Computed values

LaPS4 (I41/acd), Cl on S's site, site 32g at 0.1 0.11 0.0; r2SCAN+rVV10 with HSE06 band edges; unpaired electrons (charge +1): 0.00; unpaired electrons (charge 0): 1; unpaired electrons (charge -1): 0.00
BaGaSnH (P3m1), $\mathrm{Va_{Ga}}$ defect; r2SCAN with HSE06 band edges (remark: further charges may be stable); unpaired electrons (charge 0): 1; unpaired electrons (charge -1): 2; unpaired electrons (charge -2): 1; unpaired electrons (charge -3): 0.00
benitoite-type BaSi$_4$O$_9$, $\mathrm{Fe_{Si}}$ defect, Wyckoff 2c, x = 1/3, y = 2/3, z = 0; r2SCAN with HSE06 band edges; unpaired electrons (charge +1): 3; unpaired electrons (charge 0): 2; unpaired electrons (charge -1): 5; unpaired electrons (charge -2): 4
zinc silicate-III (Pnma), $\mathrm{Zn_{i}}$ defect; r2SCAN with HSE06 band edges (remark: further charges may be stable); unpaired electrons (charge +2): 0.00; unpaired electrons (charge +1): 1
tetragonal silicon disulfide (I$\bar{4}$2d), $\mathrm{S_{i}}$ defect; r2SCAN with HSE06 band edges; unpaired electrons (charge +2): 0.00; unpaired electrons (charge +1): 1; unpaired electrons (charge 0): 0.00; unpaired electrons (charge -2): 0.00
MgSnAsP (I2$_1$2$_1$2$_1$), $\mathrm{Sb_{Sn}}$ defect; r2SCAN+rVV10 with HSE06 band edges; unpaired electrons (charge +1): 0.00; unpaired electrons (charge 0): 1; unpaired electrons (charge -1): 0.00
HgCd3Cl8 (R-3m), La on Hg's site; r2SCAN+rVV10 with HSE06 band edges; unpaired electrons (charge +1): 0.00; unpaired electrons (charge 0): 1; unpaired electrons (charge -1): 0.00
La$_2$ScAlO$_6$ (P2$_1$/c), $\mathrm{La_{Sc}}$ defect; r2SCAN with HSE06 band edges (remark: further charges may be stable); unpaired electrons (charge +1): 1; unpaired electrons (charge 0): 0.00
Cu$_2$MgO$_4$ (I4$_1$/a), $\mathrm{Va_{Mg}}$ defect; r2SCAN with HSE06 band edges; unpaired electrons (charge +2): 0.00; unpaired electrons (charge -1): 1; unpaired electrons (charge -2): 0.00
brownmillerite dicalcium aluminate, $\mathrm{Mg_{Al}}$ defect, crystallographic site 4a located at 0, 0, 0.49; r2SCAN with HSE06 band edges (remark: further charges may be stable); unpaired electrons (charge 0): 1; unpaired electrons (charge -1): 0.00
wurtzite ZnO (P63mc), Au on Zn's site; r2SCAN with HSE06 band edges; unpaired electrons (charge +1): 0.00; unpaired electrons (charge 0): 1; unpaired electrons (charge -1): 0.00
Lu2Mo3O12 (Pbcn), Mo on Lu's site; r2SCAN with HSE06 band edges; unpaired electrons (charge +3): 0.00; unpaired electrons (charge +2): 1; unpaired electrons (charge +1): 2; unpaired electrons (charge 0): 3
Zn$_2$SnSe$_4$ (I$\bar{4}$), $\mathrm{H_{i}}$ defect; r2SCAN+rVV10 with HSE06 band edges; unpaired electrons (charge +1): 0.00; unpaired electrons (charge 0): 1; unpaired electrons (charge -1): 0.00
GeAsSe (C2/m), $\mathrm{Va_{As}}$ defect; r2SCAN+rVV10 with HSE06 band edges; unpaired electrons (charge +1): 0.00; unpaired electrons (charge 0): 1; unpaired electrons (charge -1): 0.00
ordered In$_{0.25}$Ga$_{1.75}$O$_3$ (P$\bar{1}$), $\mathrm{N_{O}}$ defect, lattice site 2i, frac. coords [0.46, 0.19, 0.97]; r2SCAN with HSE06 band edges; unpaired electrons (charge +1): 2; unpaired electrons (charge 0): 1; unpaired electrons (charge -1): 0.00
LiGeBO$_4$ (I$\bar{4}$), $\mathrm{Va_{Ge}}$ defect; r2SCAN with HSE06 band edges; unpaired electrons (charge +4): 2; unpaired electrons (charge +3): 1; unpaired electrons (charge +2): 2; unpaired electrons (charge +1): 1; unpaired electrons (charge 0): 0.00; unpaired electrons (charge -3): 1
tetragonal strontium stannate (I4/mcm), $\mathrm{O_{i}}$ defect; r2SCAN with HSE06 band edges (remark: further charges may be stable); unpaired electrons (charge +1): 1; unpaired electrons (charge 0): 0.00; unpaired electrons (charge -2): 0.00
arsenic monosulfide (AsS) (Pbcn), $\mathrm{Br_{S}}$ defect, crystallographic site 8d, x/a = 0.13, y/b = 0.12, z/c = 0.45; r2SCAN+rVV10 with HSE06 band edges; unpaired electrons (charge +1): 0.00; unpaired electrons (charge 0): 1; unpaired electrons (charge -1): 0.00
rubidium cadmium chloride (RbCdCl$_3$) (Pnma), $\mathrm{Y_{Cd}}$ defect; r2SCAN+rVV10 with HSE06 band edges; unpaired electrons (charge +1): 0.00; unpaired electrons (charge 0): 1; unpaired electrons (charge -1): 0.00
scheelite-type calcium molybdate (I4$_1$/a), $\mathrm{La_{Ca}}$ defect; r2SCAN with HSE06 band edges (remark: further charges may be stable); unpaired electrons (charge +1): 0.00; unpaired electrons (charge 0): 1
changchengite (BiIrS), $\mathrm{P_{S}}$ defect; r2SCAN with HSE06 band edges; unpaired electrons (charge 0): 1; unpaired electrons (charge -1): 0.00
ordered SrSe$_{0.2}$S$_{0.8}$ (C2/m), $\mathrm{N_{S}}$ defect, lattice site 4i, frac. coords [0.2, 0, 0.3]; r2SCAN+rVV10 with HSE06 band edges (remark: further charges may be stable); unpaired electrons (charge +2): 1; unpaired electrons (charge 0): 1; unpaired electrons (charge -1): 0.00
CsSmSiS$_4$ (P2$_1$2$_1$2$_1$), $\mathrm{Va_{Cs}}$ defect; r2SCAN+rVV10 with HSE06 band edges (remark: further charges may be stable); unpaired electrons (charge 0): 1; unpaired electrons (charge -1): 0.00
MgGa$_2$SiAs$_4$ (I$\bar{4}$2m), vanadium at the magnesium position; r2SCAN with HSE06 band edges (remark: further charges may be stable); unpaired electrons (charge +1): 2; unpaired electrons (charge 0): 3